Simulation summary

transition-state theory on rev-vdW-DF2//r²SCAN+rVV10 run on amorphous SiO2 with 4.1 OH per nm², N,N-dimethylaniline adsorbed, 1.45 nm² cell, gas at 10 Pa (remark: not checked against measurements; one patch of a glass that a learned potential made; the slab has a lower form) finished: lg θ_eq for molecular adsorption at 250 °C, with no reactions considered = -4.6
transition-state theory on r²SCAN+rVV10 run on SiC (4H polytype, (0001) surface, one OH bound to each top Si), aniline adsorbed, surface cell area 0.98 nm², p = 10 Pa (remark: not checked against measurements; on the hexagonally stacked one of this polytype's two terraces) finished: lg θ_eq for molecular adsorption at 250 °C, with no reactions considered = -7.5